DFT results

| compound | symmetry | theory | electric field gradient Vzz at Hf [×10²¹ V/m²] | quadrupole asymmetry parameter for hafnium | modulus of the hafnium nuclear quadrupole coupling e²Qq/h [MHz] | highest NQR transition frequency for Hf [MHz] |
|---|---|---|---|---|---|---|
| tetragonal Al3Pd12Hf | P4/mmm | DFT (r2SCAN) | -0.47 | 0.00 | 38.5 | 8.24 |